Compound, Space group, System, Theory, Remark, Result
ordered BaSe0.25Te0.75, "Pmmm, No. 47", "V_Ba[0] (site 3 of 3), 32-site supercell", hybrid DFT (HSE06), doubtful, M_tot per cell 2 Bohr magnetons
In7GaSe4S4, P1, "neutral In vacancy (site 2 of 7), 32-atom cell", rVV10, doubtful, M_tot per cell 0.332 Bohr magnetons; maximum atom-resolved spin moment 0.079 Bohr magnetons
Mn2RhSe4, "P1, No. 1", "H_i[0], 35-site supercell", hybrid DFT (HSE06), -, M_tot per cell 3.828 Bohr magnetons; maximum atom-resolved spin moment 4.455 Bohr magnetons
yttrium scandate (YScO3), "R-3, No. 148", "V_Sc[0], 40-site supercell", DFT (r2SCAN), -, M_tot per cell 3 Bohr magnetons; maximum atom-resolved spin moment 0.604 Bohr magnetons
F9MnTi2, "P-3m1, No. 164", "Cl_F (next to 1 Mn and 1 Ti), substitution level 1/27", DFT (r2SCAN), -, M_tot per cell 18 Bohr magnetons; maximum atom-resolved spin moment 4.397 Bohr magnetons
Al2As5Ga4P, "Pm, No. 6", "V_Al[0] (site 2 of 2), 24-site supercell", DFT (PBEsol), "doubtful: the moment doesn't fit the electron count, so bands are partly filled on this k-mesh", M_tot per cell 0.775 Bohr magnetons; maximum atom-resolved spin moment 0.111 Bohr magnetons
Sc2I3, C2/m, "Ti substituting for Sc (4-fold site), 8.33% Ti", rVV10, -, M_tot per cell 1 Bohr magnetons; maximum atom-resolved spin moment 0.845 Bohr magnetons
Sr3MoO6, R-3, "La substituting for Sr, 1 in 12", DFT (r2SCAN), -, M_tot per cell 1 Bohr magnetons; maximum atom-resolved spin moment 0.531 Bohr magnetons
Ca4Sn3GeN8, R-3m, "In substituting for Sn, 1 in 6", DFT (r2SCAN), -, M_tot per cell 1 Bohr magnetons; maximum atom-resolved spin moment 0.165 Bohr magnetons
Ba3CaFe2O9, "P-3m1, No. 164", "In_Fe, substitution level 1/4", DFT (PBEsol), "doubtful: the moment doesn't fit the electron count, so bands are partly filled on this k-mesh", M_tot per cell 2.509 Bohr magnetons; maximum atom-resolved spin moment 2.192 Bohr magnetons
SrCuMnTe3, P21/m, "neutral Te vacancy (next to 3 Cu and 1 Mn), 24-atom cell", HISS, -, M_tot per cell 18 Bohr magnetons; maximum atom-resolved spin moment 4.517 Bohr magnetons
germanium(IV) sulfide (GeS2), "Fdd2, No. 43", "Br_S (site 1 of 3), substitution level 1/24", DFT (PBEsol), -, M_tot per cell 1 Bohr magnetons; maximum atom-resolved spin moment 0.200 Bohr magnetons